Simulation summary

| formula | space group | system | method | remark | highest stable charge [e] | lowest stable charge [e] |
|---|---|---|---|---|---|---|
| ordered Mg$_{0.25}$Zn$_{0.75}$Se | No. 215 | Mg-site In (InMg), alloy with ordered site occupancies | r²SCAN with HSE06 band edges | a further charge may be stable; this method missed its lab check | 1 | 0.00 |
| zincblende CdTe | No. 216 | Cd-site P (PCd) | r²SCAN+rVV10 with HSE06 band edges | a further charge may be stable | 1 | 0.00 |